Computed values

reaction Mo(acac)2* + O* → Mo(acac)* + CH3C(O)2CHC(CH3)O* on Mo(110), acac: acetylacetonate | r2SCAN+rVV10//rev-vdW-DF2 (remark: the same calculation in rev-vdW-DF2 missed its lab check; the saddle has no imaginary mode on a rigid slab; the saddle is only one stage's, and another may be higher; DFT didn't follow the whole path) | activation barrier from the separately adsorbed reactants 3.09 eV
4H-SiC(0001) that is otherwise covered with H, reaction SiHCl3(g) → SiCl3* + H* (dissociative adsorption) at two neighbouring top atoms (bare Si and bare Si), A = 0.98 nm² per surface cell | RPBE//r2SCAN+rVV10 (remark: r2SCAN+rVV10 missed its lab check on barriers; a barrierless path may exist; a spin crossing wasn't calculated; its electronic state is in doubt) | activation barrier (from the adsorbed state) 0.20 eV | transition-state energy (relative to the separated reactants) 0.38 eV | reverse barrier 2.08 eV | overall barrier (largest rise from any state to a later one) 0.38 eV
third transition state (TS3) on the pathway in which HF2⁻ attacks Y(OH)2(H2O)-OY(OH)2(H2O) (a cluster representing Y2O3) in water and cleaves its Y–O bond, 3 further explicit waters, etchant at 1 mol/L, a path on which the metal first binds the new group; at this point: Y-O breaks | ωB97M-V/SMD//B3LYP-D4 | Y-O Wiberg bond order (bond to the leaving group) 0.08 | intrinsic atomic orbital charge on the central Y 1.51 e | intrinsic atomic orbital charge on the leaving O -0.88 e
P21/c ZrO2 with 6.25% of the cations replaced by Ge, polar-phase (111) in-plane lattice, ε∥ = 0%, this phase in its lowest-energy epitaxial orientation, single quasirandom Zr30Ge2O64 supercell | HSE06 on r2SCAN+rVV10 geometries (remark: not checked against measurements; the monoclinic phase is strongly distorted) | theoretical band gap (counting any defect levels) 5.6 eV
amorphous In-Ga-Zn-O (In:Ga:Zn = 3:1:1), Zn atom (neighbours O at 1.91, 1.99 and 2.00 Å; H at 1.62 Å; nearest metal In at 3.01 Å; 1.62 Å from the defect) at an O vacancy holding one H (charge -1; as H on metal; the missing O was bonded to 2 In and 1 Zn; nearest metals Ga at 1.1 Å, Zn at 1.8 Å, Zn at 2.0 Å, In at 3.3 Å and Zn at 3.4 Å) | r2SCAN ΔSCF (remark: not checked against measurements; a learned potential made the glass; it may ionize in a larger cell; metals trap two of the electrons, and in HSE06 such forms are almost never as stable as charge +1; without the cell's charged background, about 0.2 eV higher per unit of positive charge) | core-level Zn 2p binding-energy shift (relative to its element's mean in the defect-free film) -0.02 eV
amorphous ternary oxide containing indium and gallium in a mole ratio of 1 to 1, Ga atom (bonded to 4 O; 3.85 Å from the defect) at interstitial H (charge -1; as H on metal; nearest metals Ga at 1.8 Å, In at 2.0 Å, In at 2.7 Å, In at 3.1 Å and In at 3.4 Å) | LAK on r2SCAN geometries (remark: such values missed their lab check; a learned potential made the glass; usually not the lowest form at this charge; includes a lasting rearrangement of the glass) | quadrupole coupling C_Q of ⁷¹Ga 13.8 MHz
reaction Ti(NH2)CpCl2* → TiCp(NH)Cl2* + H* on N/Ti-terminated TiN(100) | r2SCAN+rVV10//rev-vdW-DF2 (remark: the same calculation in rev-vdW-DF2 missed its lab check; further bonds break past the saddle) | activation barrier from the adsorbed reactant 1.23 eV
CH2C(O)CH2O* → CH2C(O)CHO* + H* on Cu(111) | r2SCAN+rVV10//rev-vdW-DF2 (remark: the same calculation in rev-vdW-DF2 missed its lab check) | activation barrier from the adsorbed reactant 1.08 eV